Computed values

- Al/W-codoped ZrO₂ in the antipolar Pbca phase, 6.25 cation% Al and 3.12 cation% W, cell and ions relaxed to zero stress, single Zr₂₉Al₂WO₆₄ SQS cell: r2SCAN+rVV10 mean Bader charge on Al atoms 2.59 e, mean Bader charge on Zr atoms 2.69 e, mean Bader charge on W atoms 3.13 e, mean Bader charge on O atoms -1.35 e
- HfO₂:Al,Mo (6.25 and 3.12 cat%, respectively) in the monoclinic P21/c phase, cell and ions relaxed to zero stress, single Hf₂₉Al₂MoO₆₄ SQS cell: r2SCAN+rVV10 mean Bader charge on Al atoms 2.60 e, mean Bader charge on Hf atoms 2.72 e, mean Bader charge on Mo atoms 2.85 e, mean Bader charge on O atoms -1.36 e